Computed values

ZrNbCrN3 [Imm2], -2.25% biaxial strain in the (001) plane
functional: PBEsol
density of states within about 0.2 eV of the Fermi energy: 0.454 states/eV per atom
spin polarization near EF: 6.10 %
maximum local spin moment: 2.197 μ_B
strain energy per atom: 18.11 meV/atom
mean biaxial stress (tension positive): -12.46 GPa

TaWS4, 2D sheet, uniaxial strain of +1.5% in the sheet plane, transverse to the shortest primitive vector, no Poisson relaxation
functional: PBE
density of states within about 0.2 eV of the Fermi energy: 0.396 states/eV per atom